Calculated properties

With DFT (r2SCAN), we obtain for Ag2HgSiTe4 (I-42m) a formation energy per atom of -0.14 eV per atom.

Calculations on MnCoGa (P-3m1) (ISPIN = 1) with DFT (r2SCAN) yield a volume per atom of 11.2 A^3/atom.